[HSE] m-HfO2, silicon substituting for hafnium paired with silicon substituting for hafnium, charge +1, spin 1/2, about C1 symmetry, nucleus: O with 3 Hf at 2.06 to 2.18 Å, 2.56 Å from the atom with the most spin: isotropic ¹⁷O HFCC = -5.08 MHz, ¹⁷O anisotropic HFCC A_aniso (A∥ = A_iso + 2A_aniso) = -2.35 MHz, ¹⁷O quadrupole coupling constant = -1.00 MHz, electric field gradient asymmetry parameter = 0.79, Voronoi spin population of the atom = 0.012 electrons, Ns↑ − Ns↓ in the atom's PAW sphere = 0.001 electrons